formula  symmetry  theory  lowest ω_opt(Γ) (< 0 if imaginary) [cm-1]
V4IrNi3  R-3m  MACE-MPA-0 (machine-learned potential)  -68.60